{"formula": "hexagonal BN(0001)/tetragonal TeO2(101) interface", "xc": "r²SCAN+rVV10 with HSE06 band edges", "VBO (BN − TeO2) [eV]": 0.321, "CBO (BN − TeO2) [eV]": 1.71}
{"formula": "Fm-3m PbS(100) on P4/nmm SrHCl(001), fit 2", "xc": "r²SCAN+rVV10 with HSE06 band edges", "VBO (PbS − SrHCl) [eV]": 2.73, "CBO (PbS − SrHCl) [eV]": -1.87}
{"formula": "cubic ScAuSn(110)/cubic ZnSe(110) interface", "xc": "r²SCAN+rVV10 with HSE06 band edges", "VBO (ScAuSn − ZnSe) [eV]": 1.81, "CBO (ScAuSn − ZnSe) [eV]": -0.376}
{"formula": "Fm-3m SrO(100) on Pc Ag2ZnSiO4(010)", "xc": "r²SCAN+rVV10 with HSE06 band edges", "VBO (SrO − Ag2ZnSiO4) [eV]": 0.115, "CBO (SrO − Ag2ZnSiO4) [eV]": 2.71}
{"formula": "cubic BeSe(110)/spinel ZnRh2O4(110) interface", "xc": "r²SCAN+rVV10 with HSE06 band edges", "VBO (BeSe − ZnRh2O4) [eV]": 0.799, "CBO (BeSe − ZnRh2O4) [eV]": 1.20}
{"formula": "Cmcm Sr2Ta2O7(010) on Fd-3m Si(110), fit 3", "xc": "r²SCAN+rVV10 with HSE06 band edges", "VBO (Sr2Ta2O7 − Si) [eV]": -3.40, "CBO (Sr2Ta2O7 − Si) [eV]": -0.154}
{"formula": "Fd-3m MgAl2O4(110) on P4mm BaTiO3(110)", "xc": "r²SCAN+rVV10 with HSE06 band edges", "VBO (MgAl2O4 − BaTiO3) [eV]": -0.533, "CBO (MgAl2O4 − BaTiO3) [eV]": 3.45}
{"formula": "cubic PbS(110)/cubic InAs(110) interface, coincidence cell 3", "xc": "r²SCAN+rVV10 with HSE06 band edges", "VBO (PbS − InAs) [eV]": -0.0542, "CBO (PbS − InAs) [eV]": 0.0984}
{"formula": "trigonal MgBr2(0001)/cubic CaO(100) interface", "xc": "r²SCAN+rVV10 with HSE06 band edges", "VBO (MgBr2 − CaO) [eV]": -2.97, "CBO (MgBr2 − CaO) [eV]": -2.82}
{"formula": "I4/m CsAgO(100) on F-43m InP(110)", "xc": "r²SCAN+rVV10 with HSE06 band edges", "VBO (CsAgO − InP) [eV]": -0.648, "CBO (CsAgO − InP) [eV]": 0.703}
{"formula": "tetragonal Ba3In2O6(001)/cuprite Cu2O(110) interface", "xc": "r²SCAN+rVV10 with HSE06 band edges", "VBO (Ba3In2O6 − Cu2O) [eV]": -1.27, "CBO (Ba3In2O6 − Cu2O) [eV]": -1.10}
{"formula": "tetragonal SnO2(101)/monoclinic Ga2O3(100) interface", "xc": "r²SCAN+rVV10 with HSE06 band edges", "VBO (SnO2 − Ga2O3) [eV]": 0.222, "CBO (SnO2 − Ga2O3) [eV]": -1.09}